DFT results

Formula	Case	Functional	Remark	Result
amorphous HfO₂ with no terminating surface groups	reaction Ru(tmm)(CO)3 → Ru(tmm)(CO)2* + CO (Ru(tmm)(CO)3 = tricarbonyl(trimethylenemethane)ruthenium) at a full inhibitor layer of aniline (bound by aniline → C6H6N* + H*; 1.7 per nm²), less one molecule per cell,, 1.19 nm² slab cell, gas phase at 10 Pa	transition-state theory on r²SCAN+rVV10	not checked against measurements; one patch of a glass that a learned potential made; the reference layer relaxed to a lower form; with estimated vibrations	Arrhenius activation energy of the reaction from the adsorbed state at 250 °C 1.47 eV; log10 A (s⁻¹), reaction from the adsorbed state, 250 °C 13.1; log10 of the rate constant from the adsorbed state in s⁻¹ at 250 °C -1.0; lg(k_rev/s⁻¹), T = 250 °C 7.9; activation energy from the local Arrhenius slope for gaseous product desorption at 250 °C 0.40 eV; base-10 logarithm of the Arrhenius A factor for release of the gaseous product from the surface, in s⁻¹, at 250 °C 15.0
amorphous SiO₂ film surface with an areal OH density of 4.1/nm²	reaction [C6H6O3P]* + Ru(tmm)(CO)3 → [C6H6O3P]Ru(tmm)(CO)2* + CO (Ru(tmm)(CO)3 = tricarbonyl(trimethylenemethane)ruthenium) at a full inhibitor layer of phenylphosphonic acid (bound by PhPO3H2 + OH* → PC6H6O3* + H2O; 3.4 per nm²), 1.45 nm² slab cell, gas phase at 10 Pa	transition-state theory on ωB97M-V//r²SCAN+rVV10	not checked against measurements; an unconfirmed saddle; one patch of a glass that a learned potential made; the slab has a lower form; with estimated vibrations	Arrhenius activation energy of the reaction from the adsorbed state at 250 °C 1.58 eV; log10 of the rate constant from the adsorbed state in s⁻¹ at 250 °C -3.3; lg(k_rev/s⁻¹), T = 250 °C 8.2; lg of the reactive collision probability at the surface at 250 °C -15.6